orthorhombic intermetallic Mg<sub>2</sub>Y<sub>3</sub>Au<sub>3</sub>In(010) (space group Amm2, No. 38), 19.5 Å film
functional: r²SCAN
avg. NN distance r<sub>NN</sub>: 2.862 angstrom
film thickness t from the outermost nuclear positions: 18.21 angstrom
smallest interatomic separation: 2.718 angstrom

monoclinic Ba<sub>2</sub>CN<sub>2</sub>Br<sub>2</sub>(010) (space group C2/m, No. 12), 4.6 Å film
functional: HSE
avg. NN distance r<sub>NN</sub>: 2.184 angstrom
film thickness t from the outermost nuclear positions: 3.005 angstrom
smallest interatomic separation: 1.226 angstrom

orthorhombic intermetallic Ti<sub>3</sub>Co(100) (space group Imm2, No. 44), 4.3 Å film
functional: GGA-PBEsol
avg. NN distance r<sub>NN</sub>: 2.386 angstrom
film thickness t from the outermost nuclear positions: 3.098 angstrom
smallest interatomic separation: 2.310 angstrom

trigonal lithium yttrium arsenide Li<sub>3</sub>YAs<sub>2</sub>(10-10) (space group P-3m1, No. 164), 10.9 Å film
functional: HSE
avg. NN distance r<sub>NN</sub>: 2.575 angstrom
film thickness t from the outermost nuclear positions: 10.10 angstrom
smallest interatomic separation: 2.451 angstrom

Ru2AuAl3 (space group P4/mmm), (110) surface, 6.5 Å film
functional: r²SCAN
avg. NN distance r<sub>NN</sub>: 2.559 angstrom
film thickness t from the outermost nuclear positions: 4.582 angstrom
smallest interatomic separation: 2.491 angstrom

Hf4IrAs (space group P4/mcc), (101) surface, 6.3 Å film
functional: r²SCAN
avg. NN distance r<sub>NN</sub>: 2.668 angstrom
film thickness t from the outermost nuclear positions: 4.896 angstrom
smallest interatomic separation: 2.599 angstrom

monoclinic ScMoO<sub>4</sub>F(110) (space group C2/m, No. 12), 10.5 Å film
functional: HSE
avg. NN distance r<sub>NN</sub>: 1.795 angstrom
film thickness t from the outermost nuclear positions: 11.92 angstrom
smallest interatomic separation: 1.683 angstrom

tetragonal intermetallic MgAuZn<sub>2</sub>(100) (space group I-4m2, No. 119), 12.2 Å film
functional: r²SCAN
avg. NN distance r<sub>NN</sub>: 2.732 angstrom
film thickness t from the outermost nuclear positions: 10.49 angstrom
smallest interatomic separation: 2.685 angstrom

ZnSe (space group R3m), (11-20) surface, 8.0 Å film
functional: r²SCAN
avg. NN distance r<sub>NN</sub>: 2.394 angstrom
film thickness t from the outermost nuclear positions: 6.406 angstrom
smallest interatomic separation: 2.371 angstrom

tetragonal cobalt aluminum germanide CoAlGe(100) (space group P4/nmm, No. 129), 9.7 Å film
functional: r²SCAN
avg. NN distance r<sub>NN</sub>: 2.364 angstrom
film thickness t from the outermost nuclear positions: 8.210 angstrom
smallest interatomic separation: 2.295 angstrom

tetragonal intermetallic Mg<sub>5</sub>La<sub>2</sub>Y(110) (space group I4/mmm, No. 139), 7.7 Å film
functional: r²SCAN
avg. NN distance r<sub>NN</sub>: 3.170 angstrom
film thickness t from the outermost nuclear positions: 5.221 angstrom
smallest interatomic separation: 3.017 angstrom

orthorhombic intermetallic TaNbNi(100) (space group Fddd, No. 70), 7.5 Å film
functional: r²SCAN
avg. NN distance r<sub>NN</sub>: 2.506 angstrom
film thickness t from the outermost nuclear positions: 6.263 angstrom
smallest interatomic separation: 2.416 angstrom

orthorhombic intermetallic SrCa<sub>2</sub>Zn<sub>2</sub>(100) (space group Cmmm, No. 65), 6.6 Å film
functional: r²SCAN
avg. NN distance r<sub>NN</sub>: 2.929 angstrom
film thickness t from the outermost nuclear positions: 5.407 angstrom
smallest interatomic separation: 2.569 angstrom

monoclinic SnGeS<sub>3</sub> (space group P2<sub>1</sub>/c, No. 14), two-dimensional (2D) nanosheet, 1 layer
functional: r2SCAN+rVV10
avg. NN distance r<sub>NN</sub>: 2.289 angstrom
thickness d from the bottommost to the topmost atom: 7.309 angstrom
unit cell dimension a: 6.797 angstrom
lattice parameter b: 10.43 angstrom

intermetallic HfAuAg, (110)-oriented slab, about 8 Å thick, with Hg for the outermost Ag
functional: GGA-PBEsol
avg. NN distance r<sub>NN</sub>: 2.854 angstrom
thickness d from the bottommost to the topmost atom: 5.820 angstrom
minimum distance d<sub>min</sub> from a substitution site to any atom in the rest of the slab: 2.890 angstrom

intermetallic Y<sub>3</sub>Rh<sub>2</sub>Sn, (101)-oriented slab, about 10 Å thick (on the ordered crystal's own axes), with Ir for the outermost Rh
functional: GGA-PBEsol
avg. NN distance r<sub>NN</sub>: 2.834 angstrom
thickness d from the bottommost to the topmost atom: 7.974 angstrom
minimum distance d<sub>min</sub> from a substitution site to any atom in the rest of the slab: 2.682 angstrom

orthorhombic magnesium rhodium telluride Mg<sub>5</sub>Rh<sub>6</sub>Te(010) (space group Cmmm, No. 65), 13.1 Å film
functional: r²SCAN
avg. NN distance r<sub>NN</sub>: 2.636 angstrom
film thickness t from the outermost nuclear positions: 11.49 angstrom
smallest interatomic separation: 2.564 angstrom

tetragonal intermetallic Y<sub>2</sub>Rh<sub>2</sub>Au(100) (space group P4/mbm, No. 127), 10.7 Å film
functional: r²SCAN
avg. NN distance r<sub>NN</sub>: 2.748 angstrom
film thickness t from the outermost nuclear positions: 9.488 angstrom
smallest interatomic separation: 2.661 angstrom

VW4Si3 (space group I4/mcm), (101) surface, 4.3 Å film
functional: r²SCAN
avg. NN distance r<sub>NN</sub>: 2.478 angstrom
film thickness t from the outermost nuclear positions: 2.921 angstrom
smallest interatomic separation: 2.397 angstrom

orthorhombic IrSbS(100) (space group Pca2<sub>1</sub>, No. 29), 9.0 Å film
functional: HSE
avg. NN distance r<sub>NN</sub>: 2.392 angstrom
film thickness t from the outermost nuclear positions: 7.576 angstrom
smallest interatomic separation: 2.262 angstrom

Pd$_4$Sc$_2$LaMg (space group R$\bar{3}$m), (11$\bar{2}$0) face, 11.4 Å film
functional: r²SCAN
avg. NN distance r<sub>NN</sub>: 2.727 angstrom
film thickness t from the outermost nuclear positions: 9.289 angstrom
smallest interatomic separation: 2.651 angstrom

monoclinic ordered Sn<sub>0.4</sub>Si<sub>0.2</sub>Ge<sub>0.4</sub>(010) (space group C2/m, No. 12), 3.8 Å film
functional: r²SCAN
avg. NN distance r<sub>NN</sub>: 2.580 angstrom
film thickness t from the outermost nuclear positions: 1.938 angstrom
smallest interatomic separation: 2.461 angstrom

KCNS (space group Pbcm), (010) surface, 13.1 Å film
functional: r²SCAN
avg. NN distance r<sub>NN</sub>: 1.714 angstrom
film thickness t from the outermost nuclear positions: 12.11 angstrom
smallest interatomic separation: 1.180 angstrom

trigonal vanadium tungsten aluminum carbide V<sub>3</sub>WAl<sub>2</sub>C<sub>2</sub>(11-20) (space group P3m1, No. 156), 7.3 Å film
functional: r²SCAN
avg. NN distance r<sub>NN</sub>: 2.141 angstrom
film thickness t from the outermost nuclear positions: 6.189 angstrom
smallest interatomic separation: 1.919 angstrom

tetragonal intermetallic Ag<sub>8</sub>Ga(100) (space group I4/mmm, No. 139), 8.5 Å film
functional: r²SCAN
avg. NN distance r<sub>NN</sub>: 2.803 angstrom
film thickness t from the outermost nuclear positions: 7.014 angstrom
smallest interatomic separation: 2.758 angstrom

intermetallic HfNbAg, (100)-oriented slab, about 8 Å thick, with Au for the outermost Ag
functional: GGA-PBEsol
avg. NN distance r<sub>NN</sub>: 2.768 angstrom
thickness d from the bottommost to the topmost atom: 6.712 angstrom
minimum distance d<sub>min</sub> from a substitution site to any atom in the rest of the slab: 2.757 angstrom

Zr4Sb2AsP (space group P-3m1), (11-20) surface, 7.7 Å film
functional: GGA-PBEsol
avg. NN distance r<sub>NN</sub>: 2.629 angstrom
film thickness t from the outermost nuclear positions: 6.269 angstrom
smallest interatomic separation: 2.482 angstrom

rhombohedral ordered Zr<sub>0.5</sub>Ti<sub>0.5</sub>C(11-20) (space group R-3m, No. 166), 6.4 Å film
functional: r²SCAN
avg. NN distance r<sub>NN</sub>: 2.057 angstrom
film thickness t from the outermost nuclear positions: 4.777 angstrom
smallest interatomic separation: 2.015 angstrom

La6PtSe5 (space group C2/m), (010) surface, 12.8 Å film
functional: r²SCAN
avg. NN distance r<sub>NN</sub>: 2.969 angstrom
film thickness t from the outermost nuclear positions: 10.96 angstrom
smallest interatomic separation: 2.842 angstrom

tetragonal yttrium iron palladium silicide YFePdSi<sub>2</sub>(100) (space group I-4m2, No. 119), 11.8 Å film
functional: GGA-PBEsol
avg. NN distance r<sub>NN</sub>: 2.453 angstrom
film thickness t from the outermost nuclear positions: 10.21 angstrom
smallest interatomic separation: 2.282 angstrom

tetragonal intermetallic Fe<sub>3</sub>Co(100) (space group P4/nmm, No. 129), 7.0 Å film
functional: r²SCAN
avg. NN distance r<sub>NN</sub>: 2.417 angstrom
film thickness t from the outermost nuclear positions: 5.606 angstrom
smallest interatomic separation: 2.367 angstrom

monoclinic In<sub>6</sub>P<sub>5</sub>As(100) (space group C2, No. 5), 12.5 Å film
functional: HSE
avg. NN distance r<sub>NN</sub>: 2.540 angstrom
film thickness t from the outermost nuclear positions: 10.94 angstrom
smallest interatomic separation: 2.516 angstrom